Simulation summary

r2SCAN meta-GGA predicts that Os-189 Mossbauer data on AcRuOsSi2 (actinium ruthenium osmium silicide) (space group I-4m2) has an isomer shift against a source of ¹⁸⁹Ir (Os) of 0.10 mm/s, a quadrupole coupling (Os) of 14.01 mm/s, a field gradient Vzz (Os) of 19.7 ×10²¹ V/m² and a field gradient's asymmetry (Os) of 0.00.
r2SCAN with HSE06 band edges gives a magnesium monovacancy in Mg3Nb2O8 (magnesium niobium oxide) (space group Cmce) (8e site, x = 0.25, y = 0.13, z = 0.25, in the growth limit that most favours the defect) a formation energy with Fermi level at valence band top (charge +3) of 2.04 eV.
HSE06 with spin–orbit coupling gives MoO2Br2 (molybdenum dibromide dioxide) (space group Cc) a undoped Seebeck coefficient (900 K) of -10 μV/K.
r2SCAN with HSE06 band edges gives substitutional niobium on the titanium site in Ag2TiF6 (silver hexafluorotitanate) (space group P4_2/mnm) (remark: further charges may be stable) a transition level above valence band (+1/0) of 3.01 eV and a transition level below conduction band (+1/0) of 1.21 eV.
HSE06 hybrid DFT gives substitutional copper on the aluminum site in a-Al25Hf12.5O62.5 (site-averaged) (remark: this method failed its lab check; a learned potential made the glass) an effective correlation energy U (charge -1) of 2.57 eV.
r2SCAN+rVV10 predicts that CsHgSiTe3 (space group C2/m) has a field gradient Vzz (Hg) of -45.7 ×10²¹ V/m² and a field gradient's asymmetry (Hg) of 0.23.
r2SCAN meta-GGA gives MgAl2O4 (magnesium aluminate) (space group P3m1) (remark: signs depend on the cell's orientation) an electrons' part of the Pockels coefficient (r33) of 0.07 pm/V, an electrons' part of the Pockels coefficient (r22) of -0.05 pm/V, an electrons' part of the Pockels coefficient (r51) of -0.03 pm/V and an electrons' part of the Pockels coefficient (r13) of -0.03 pm/V.
r2SCAN+rVV10 shifted to the HSE06 gap predicts that Bi2Se4Cl7 (space group P-1) has a direct absorption at 589 nm of 6.0 per μm and an efficiency of an ideal solar cell 0.5 μm thick by direct absorption of 28.5 %.